Q: What does r²SCAN give for Ti substituting for Ru at the Σ7 (321)[-111] symmetric tilt grain boundary in CsCl-type RuAl (one solute atom per 1.00 nm²) (remark: not checked against measurements; the host has moments that may be an artifact)?
A: The Rice-Wang change in cleavage work per impurity atom (negative when embrittling), impurity left in place on cleavage is 0.13 eV, the change in work of separation per area, solute retained at the site exposed by cleavage is 0.02 J/m^2 and the surface segregation energy from a substitutional site in bulk RuAl, solute left at its as-cleaved site (negative if bound) is -0.47 eV.

Q: What does r²SCAN give for C11b MoSi2 with Cu substituted on Si sites at the (114)[1-10] symmetric tilt grain boundary (one solute atom per 0.81 nm²) (remark: not checked against measurements; the host has moments that may be an artifact; the fracture surfaces are metastable)?
A: The Rice-Wang change in cleavage work per impurity atom (negative when embrittling), impurity left in place on cleavage is 0.74 eV, the change in work of separation per area, solute retained at the site exposed by cleavage is 0.15 J/m^2 and the surface segregation energy from a substitutional site in bulk MoSi2, solute left at its as-cleaved site (negative if bound) is -0.59 eV.

Q: What does RPBE give for sulfur substituted on an Si site at the coincidence interface of tetragonal MoSi2(110) with TiN(001) (one solute atom per 1.06 nm², matched at 6:12 surface cells, rotated by 1.7°, TiN strained by 2.7% and -3.8%) (remark: the same calculation in r2SCAN missed its lab check; an idealized interface, with no sites tried inside the TiN)?
A: The Rice-Wang embrittlement energy per solute atom, signed negative for embrittlers and positive for cohesion enhancers, solute ending up on the MoSi2 fracture surface is -1.12 eV.

Q: What does r²SCAN give for S substituted at Ni sites of the NiAl(110)/wurtzite AlN(000-1) coincidence interface, N-terminated on the AlN side (one solute atom per 0.93 nm², matched at 8:11 surface cells, rotated by 12.4°, AlN strained by 3.7% and -2.7%) (remark: this method missed its lab check; an idealized interface, with no sites tried inside the AlN; the conductor would break within itself first)?
A: The Rice-Wang embrittlement energy per solute atom, signed negative for embrittlers and positive for cohesion enhancers, solute ending up on the NiAl fracture surface is -0.76 eV and the change in ideal work of separation per unit area on solute segregation, solute remaining on the NiAl surface is -0.13 J/m^2.

Task: estimate the r²SCAN result for the B interstitial at the coincidence-lattice interface between Al3Sc(111) and N-terminated TiN(111) (one solute atom per 0.87 nm², matched at 1:4 surface cells, rotated by 0°, TiN strained by -3.4% and -3.4%) (remark: this method missed its lab check; an idealized interface, with no sites tried inside the TiN; the conductor would break within itself first).
Answer: Rice-Wang embrittlement energy per solute atom, signed negative for embrittlers and positive for cohesion enhancers, solute ending up on the Al3Sc fracture surface -1.02 eV and change in ideal work of separation per unit area on solute segregation, solute remaining on the Al3Sc surface -0.19 J/m^2

Q: What does RPBE give for Si at the Rh(111)/TiN(001) coincidence interface (one solute atom per 1.00 nm², matched at 16:11 surface cells, rotated by 4.3°, TiN strained by 2.4% and -0.8%) (remark: the same calculation in r2SCAN missed its lab check; an idealized interface, with no sites tried inside the TiN)?
A: The change in Griffith work of interfacial separation per solute atom (Rice-Wang, negative if embrittling), solute on the rhodium fracture surface is -0.21 eV.

Q: What does PBEsol give for S substituting for Cu at the coincidence interface of Al-terminated θ-CuAl2(001) with TiN(001) (one solute atom per 0.72 nm², matched at 1:4 surface cells, rotated by 0°, TiN strained by 0.3% and 0.3%) (remark: the same calculation in r2SCAN missed its lab check; an idealized interface, with no sites tried inside the TiN)?
A: The Rice-Wang embrittlement energy per solute atom, signed negative for embrittlers and positive for cohesion enhancers, solute ending up on the TiN fracture surface is 0.17 eV.

Task: estimate the PBEsol result for nickel at the coincidence-site-lattice interface between ruthenium (0001) and titanium (0001) (one solute atom per 1.01 nm², matched at 16:13 surface cells, rotated by 13.9°, Ti strained by 2.2% and 2.2%) (remark: the same calculation in r2SCAN missed its lab check; an idealized interface, with no sites tried inside the Ti; the conductor would break within itself first).
Answer: change in Griffith work of interfacial separation per solute atom (Rice-Wang, negative if embrittling), solute on the ruthenium fracture surface 0.15 eV

Q: What does r²SCAN give for W at the coincidence interface of Cu(111) with cubic (3C) SiC(111) terminated by Si (one solute atom per 0.72 nm², matched at 13:9 surface cells, rotated by 13.9°, SiC strained by -1.4% and -1.4%) (remark: this method missed its lab check; an idealized interface, with no sites tried inside the SiC; the conductor would break within itself first; includes a transfer of charge that parted faces wouldn't have)?
A: The Rice-Wang embrittlement energy per solute atom, signed negative for embrittlers and positive for cohesion enhancers, solute ending up on the SiC fracture surface is 1.31 eV and the change in ideal work of separation per unit area on solute segregation, solute remaining on the SiC surface is 0.29 J/m^2.

Task: estimate the r²SCAN result for V at the Rh Σ11 (113) symmetric tilt GB with [1-10] tilt axis (fcc) (one solute atom per 0.84 nm²) (remark: only its sign was checked against measurements).
Answer: Rice-Wang change in cleavage work per impurity atom (negative when embrittling), impurity left in place on cleavage 0.20 eV and change in work of separation per area, solute retained at the site exposed by cleavage 0.04 J/m^2

Q: What does r²SCAN give for Sc located at the Σ5 (001) twist grain boundary of bcc Mo (one solute atom per 0.99 nm²) (remark: only its sign was checked against measurements)?
A: The Rice-Wang change in cleavage work per impurity atom (negative when embrittling), impurity left in place on cleavage is -1.01 eV and the change in work of separation per area, solute retained at the site exposed by cleavage is -0.16 J/m^2.

Task: estimate the r²SCAN result for sigma-5 (210)[001] symmetric tilt grain boundary in fcc Au with Cl impurity (one solute atom per 0.76 nm²) (remark: only its sign was checked against measurements).
Answer: Rice-Wang change in cleavage work per impurity atom (negative when embrittling), impurity left in place on cleavage -1.28 eV and change in work of separation per area, solute retained at the site exposed by cleavage -0.27 J/m^2

Task: estimate the r²SCAN result for substitutional Cu on the Si site at the Si-terminated CoSi2(111)/Ru(0001) coincidence interface (one solute atom per 0.86 nm², matched at 7:13 surface cells, rotated by 5.2°, Ru strained by 2% and 2%) (remark: this method missed its lab check; an idealized interface, with no sites tried inside the Ru; the conductor would break within itself first).
Answer: change in Griffith work of interfacial separation per solute atom (Rice-Wang, negative if embrittling), solute on the ruthenium fracture surface 1.47 eV and solute-induced change in work of separation, with the solute on the Ru side after fracture 0.28 J/m^2

Q: What does RPBE give for Ar at the (10-12)[1-210] symmetric tilt grain boundary in hcp Ru (one solute atom per 0.69 nm²) (remark: only its sign in r2SCAN was checked against measurements)?
A: The Rice-Wang change in cleavage work per impurity atom (negative when embrittling), impurity left in place on cleavage is -5.50 eV.

Task: estimate the r²SCAN result for Ru at the coincidence interface of Ir(111) with β-Si3N4(0001) (one solute atom per 1.60 nm², matched at 25:3 surface cells, rotated by 30°, Si3N4 strained by 3.2% and 3.2%) (remark: this method missed its lab check; an idealized interface, with no sites tried inside the Si3N4; the fracture surfaces are metastable).
Answer: change in Griffith work of interfacial separation per solute atom (Rice-Wang, negative if embrittling), solute on the iridium fracture surface -0.04 eV and solute-induced change in work of separation, with the solute on the Ir side after fracture 0.00 J/m^2

Task: estimate the r²SCAN result for Mn at the coincidence interface of Mo(110) with Ti(0001) (one solute atom per 1.05 nm², matched at 15:14 surface cells, rotated by 0.4°, Ti strained by 1.4% and -0.6%) (remark: this method missed its lab check; an idealized interface, with no sites tried inside the Ti; the partner has distorted; the host has moments that may be an artifact).
Answer: change in Griffith work of interfacial separation per solute atom (Rice-Wang, negative if embrittling), solute on the molybdenum fracture surface 0.38 eV and solute-induced change in work of separation, with the solute on the Mo side after fracture 0.06 J/m^2

Task: estimate the PBEsol result for copper on Sc sites in the Al3Sc(111) / N-terminated WC-type TaN(0001) coincidence interface (one solute atom per 0.87 nm², matched at 1:4 surface cells, rotated by 0°, TaN strained by -1.6% and -1.6%) (remark: the same calculation in r2SCAN missed its lab check; an idealized interface, with no sites tried inside the TaN; the conductor would break within itself first; the fracture surfaces are metastable).
Answer: Rice-Wang embrittlement energy per solute atom, signed negative for embrittlers and positive for cohesion enhancers, solute ending up on the TaN fracture surface 0.80 eV

Task: estimate the PBEsol result for Zn at the Rh(111)/TaN(0001) coincidence interface with N-terminated WC-type TaN (one solute atom per 1.00 nm², matched at 16:13 surface cells, rotated by 13.9°, TaN strained by 1.5% and 1.5%) (remark: the same calculation in r2SCAN missed its lab check; an idealized interface, with no sites tried inside the TaN; the fracture surfaces are metastable).
Answer: change in Griffith work of interfacial separation per solute atom (Rice-Wang, negative if embrittling), solute on the rhodium fracture surface -0.19 eV

Q: What does r²SCAN give for Ag-doped Σ3 (112)[1-10] symmetric tilt grain boundary of fcc Ir (one solute atom per 0.72 nm²) (remark: only its sign was checked against measurements)?
A: The effect of solute on work of separation, per solute atom, Rice-Wang (positive = cohesion-enhancing, negative = embrittling), ground-state solute site on either fracture surface is -1.61 eV and the Δ(2γ_int), solute at its most stable site on either fracture surface is -0.36 J/m^2.

Q: What does PBEsol give for Ru in place of Si at the coincidence-lattice heterointerface of C54 TiSi2(001) and Si-terminated 3C-SiC(111) (one solute atom per 0.59 nm², matched at 3:7 surface cells, rotated by 10.7°, SiC strained by 1.6% and 1%, with a the shortest axis and c the longest) (remark: the same calculation in r2SCAN missed its lab check; an idealized interface, with no sites tried inside the SiC; may depend strongly on the coverage; includes a transfer of charge that parted faces wouldn't have)?
A: The Rice-Wang embrittlement energy per solute atom, signed negative for embrittlers and positive for cohesion enhancers, solute ending up on the SiC fracture surface is 2.85 eV.

Task: estimate the r²SCAN result for Cu-for-Mo substitution at the CSL interface of tetragonal MoSi2(110) and WC-type TaN(0001) (Ta-terminated) (one solute atom per 0.71 nm², matched at 4:9 surface cells, rotated by 0.1°, TaN strained by 2.8% and 2.5%) (remark: this method missed its lab check; an idealized interface, with no sites tried inside the TaN; the host has moments that may be an artifact; the conductor would break within itself first).
Answer: Rice-Wang embrittlement energy per solute atom, signed negative for embrittlers and positive for cohesion enhancers, solute ending up on the MoSi2 fracture surface -0.62 eV and change in ideal work of separation per unit area on solute segregation, solute remaining on the MoSi2 surface -0.14 J/m^2

Task: estimate the PBEsol result for W_Cu at the (211) twin boundary in θ-CuAl2 (one solute atom per 0.74 nm²) (remark: not checked against measurements; may depend strongly on the coverage).
Answer: Rice-Wang change in cleavage work per impurity atom (negative when embrittling), impurity left in place on cleavage 0.21 eV

Task: estimate the PBEsol result for As on a Si site at the Si-terminated NiSi2(111)/N-terminated TiN(111) coincidence interface (one solute atom per 0.88 nm², matched at 7:12 surface cells, rotated by 10.9°, TiN strained by -2.8% and -2.8%) (remark: the same calculation in r2SCAN missed its lab check; an idealized interface, with no sites tried inside the TiN; the conductor would break within itself first; the fracture surfaces are metastable).
Answer: Rice-Wang embrittlement energy per solute atom, signed negative for embrittlers and positive for cohesion enhancers, solute ending up on the NiSi2 fracture surface -1.23 eV

Q: What does PBEsol give for H at the coincidence interface of Cu(111) with β-Si3N4(0001) (one solute atom per 0.50 nm², matched at 9:1 surface cells, rotated by 0°, Si3N4 strained by -0.3% and -0.3%) (remark: the same calculation in r2SCAN missed its lab check; an idealized interface, with no sites tried inside the Si3N4; the conductor would break within itself first; the fracture surfaces are metastable; holds only for this coverage, as the guest rebuilds the face; includes a transfer of charge that parted faces wouldn't have)?
A: The Rice-Wang embrittlement energy per solute atom, signed negative for embrittlers and positive for cohesion enhancers, solute ending up on the Si3N4 fracture surface is -1.36 eV.

Task: estimate the PBEsol result for Cl substituting for Ni at the coincidence interface of Si-terminated NiSi2(111) with Ta-terminated WC-type TaN(0001) (one solute atom per 0.88 nm², matched at 7:12 surface cells, rotated by 10.9°, TaN strained by -1% and -1%) (remark: the same calculation in r2SCAN missed its lab check; an idealized interface, with no sites tried inside the TaN; the conductor would break within itself first).
Answer: Rice-Wang embrittlement energy per solute atom, signed negative for embrittlers and positive for cohesion enhancers, solute ending up on the NiSi2 fracture surface -2.33 eV

Task: estimate the r²SCAN result for Al at the Ru(0001)/TiN(001) coincidence interface (one solute atom per 1.01 nm², matched at 16:11 surface cells, rotated by 4.3°, TiN strained by 3.1% and -0.2%) (remark: this method missed its lab check; an idealized interface, with no sites tried inside the TiN).
Answer: Rice-Wang embrittlement energy per solute atom, signed negative for embrittlers and positive for cohesion enhancers, solute ending up on the TiN fracture surface 2.26 eV and change in ideal work of separation per unit area on solute segregation, solute remaining on the TiN surface 0.36 J/m^2

Task: estimate the PBEsol result for C11b WSi2 with Ta substituted on Si sites at the (112)[1-10] symmetric tilt grain boundary (one solute atom per 0.82 nm²) (remark: not checked against measurements).
Answer: effect of solute on work of separation, per solute atom, Rice-Wang (positive = cohesion-enhancing, negative = embrittling), ground-state solute site on either fracture surface 0.52 eV

Q: What does r²SCAN give for Ta substituting for Si at the coincidence interface of Si-terminated CoSi2(111) with Ta-terminated WC-type TaN(0001) (one solute atom per 0.86 nm², matched at 7:12 surface cells, rotated by 10.9°, TaN strained by -2.2% and -2.2%) (remark: this method missed its lab check; an idealized interface, with no sites tried inside the TaN; the conductor would break within itself first)?
A: The Rice-Wang embrittlement energy per solute atom, signed negative for embrittlers and positive for cohesion enhancers, solute ending up on the CoSi2 fracture surface is 0.16 eV and the change in ideal work of separation per unit area on solute segregation, solute remaining on the CoSi2 surface is 0.03 J/m^2.

Q: What does PBEsol give for WC-type TaN with O substituted on N sites at the (10-12) twin boundary (one solute atom per 0.69 nm²) (remark: not checked against measurements)?
A: The effect of solute on work of separation, per solute atom, Rice-Wang (positive = cohesion-enhancing, negative = embrittling), ground-state solute site on either fracture surface is -1.37 eV.

Task: estimate the PBEsol result for Sn at the Σ3 (111)[1-10] symmetric tilt grain boundary of bcc W (one solute atom per 0.70 nm²) (remark: only its sign in r2SCAN was checked against measurements).
Answer: Rice-Wang change in cleavage work per impurity atom (negative when embrittling), impurity left in place on cleavage -1.86 eV

Q: What does PBEsol give for interstitial B at the metastable form of the coincidence interface of C54 TiSi2(001) with N-terminated wurtzite AlN(000-1) (one solute atom per 0.79 nm², matched at 4:9 surface cells, rotated by 0.1°, AlN strained by 2.5% and 1.9%, with a the shortest axis and c the longest) (remark: the same calculation in r2SCAN missed its lab check; an idealized interface, with no sites tried inside the AlN; the clean interface may be only metastable; the conductor would break within itself first; the fracture surfaces are metastable; includes a transfer of charge that parted faces wouldn't have)?
A: The Rice-Wang embrittlement energy per solute atom, signed negative for embrittlers and positive for cohesion enhancers, solute ending up on the AlN fracture surface is -3.30 eV.

Task: estimate the PBEsol result for Ni at the coincidence interface of Cu(111) with Ti(0001) (one solute atom per 0.66 nm², matched at 4:3 surface cells, rotated by 30°, Ti strained by -0.6% and -0.6%) (remark: the same calculation in r2SCAN missed its lab check; an idealized interface, with no sites tried inside the Ti; the conductor would break within itself first).
Answer: change in Griffith work of interfacial separation per solute atom (Rice-Wang, negative if embrittling), solute on the copper fracture surface 0.32 eV